Task: estimate the r²SCAN result for Sr8TeSe3H8 in C2/m, No. 12.
Answer: Sr2TeH2–Sr2SeH2 mixing energy (I4/mmm endmembers as reference) 6.761 meV atom⁻¹

Q: What does HSE06 give for Bi_{Si} (next to 3 Ge and 1 Sn) in Sn5Ge4Si3 in P3m1, No. 156 (1-in-9 replacement) (remark: doubtful: it includes the strain energy of another functional's geometry)?
A: The substitutional energy is 0.01 eV.

Q: What does r²SCAN give for the (100) surface of Pd2CuAl in I4/mmm (10.0 Å film)?
A: The density of states within about 0.2 eV of the Fermi energy is 0.355 states/eV per atom.

Task: estimate the HSE12s result for Hf3Zn2In in P4/mmm, No. 123.
Answer: density of states within about 0.4 eV of the Fermi energy 0.676 states/eV per atom

Task: estimate the r2SCAN+D3(BJ) result for Ga_{Zn} (site 2 of 3) in Mg3Zn3S4Se2 in P3m1, No. 156 (1-in-12 replacement) (remark: doubtful: the moment doesn't fit the electron count, so bands are partly filled on this k-mesh).
Answer: total magnetization of the cell 0.559 Bohr magnetons and max. atomic spin moment ms 0.156 Bohr magnetons

Task: estimate the PBEsol result for the (010) surface of SrTeO4 in P2/c (12.1 Å film).
Answer: EA 3.84 eV

Task: estimate the r²SCAN result for Ga_{Pt} (next to 2 Mo, 6 Ni and 4 Pt) in MoPt6Ni5 in Cmmm, No. 65 (1-in-18 replacement) (remark: doubtful).
Answer: total magnetization of the cell 10.58 Bohr magnetons

Q: What does SOGGA11 give for LaYZn4Ga4 in Cmmm?
A: The density of states within about 0.4 eV of the Fermi energy is 0.344 states/eV per atom.

Q: What does PBEsol give for the (100) surface plane of HfGaAl in P4/nmm, No. 129 (3.8 Å thick film)?
A: The work function is 4.23 eV.

Q: What does HISS give for the (001) surface plane of Sr8Ag in I4/mmm, No. 139 (8.8 Å thick film) (remark: doubtful: it includes the strain energy of another functional's geometry)?
A: The surface energy σ is 0.30 J m-2.

Q: What does LDA give for the (010) surface of SiGe in P21/m (5.9 Å film, hydrogen-capped)?
A: The IP is 4.81 eV.

Task: estimate the PBEsol result for neutral O_{i} in Mg5Zn2In in Fmmm, No. 69 (periodic cell with 32 atoms).
Answer: density of states within about 0.4 eV of the Fermi energy 0.372 states/eV per atom

Task: estimate the HSE06+D3 result for an atomically thin sheet of Bi5SbSe2Te7 in Cm, No. 8 (1 ML).
Answer: calculated band-gap energy 1.16 eV

Task: estimate the PBEsol result for In_{Al} in Pt4Pd3Al in C2/m, No. 12 (1-in-4 replacement).
Answer: substitutional energy 1.40 eV

Q: What does PBEsol give for the (100) surface of Pd8As2P in C2/m (6.7 Å film)?
A: The surface energy σ is 1.28 J m-2.

Q: What does r²SCAN give for the (11-20) surface plane of Al4NP3 in R3m, No. 160 (3.7 Å thick film)?
A: The EA is 3.35 eV.

Task: estimate the HSE06+D3(BJ) result for YbOBr in P4/nmm, No. 129 (remark: 4f levels left out).
Answer: calculated energy gap between occupied and unoccupied states 5.542 eV

Task: estimate the PET-OMAD-S (machine-learned potential) result for the (10-10) surface plane of La3Ir2PtSn3 in P-62m, No. 189 (13.0 Å thick film).
Answer: surface energy σ 1.03 J m-2

Task: estimate the HSE06 result for the (11-20) surface plane of In2CuAu3Sn3 in P3m1, No. 156 (4.6 Å thick film) (remark: doubtful: it includes the strain energy of another functional's geometry).
Answer: surface energy σ 0.57 J m-2

Task: estimate the LDA result for SrPd2Ga in R-3m, No. 166.
Answer: density of states within about 0.4 eV of the Fermi energy 0.406 states/eV per atom

Q: What does r²SCAN give for a neutral S vacancy (site 5 of 5) in Pb5Sn2S5Se2 in Cm (42-atom cell, from the pure elements)?
A: The formation energy is 2.23 eV.

Q: What does r²SCAN give for FeNiZn2 in P4mm, No. 99?
A: The density of states within about 0.4 eV of the Fermi energy is 0.450 states/eV per atom, the near-EF spin polarization is -36.78 % and the max. atomic spin moment ms is 2.938 Bohr magnetons.

Q: What does TM give for neutral P_{i} in InGa5P6 in R3, No. 146 (supercell size: 24 atoms, reference: pure elements) (remark: doubtful: it includes the strain energy of another functional's geometry)?
A: The formation energy is 2.58 eV.

Task: estimate the MS-B86bl result for Hf4PtGa3 in Pmm2.
Answer: density of states within about 0.4 eV of the Fermi energy 0.565 states/eV per atom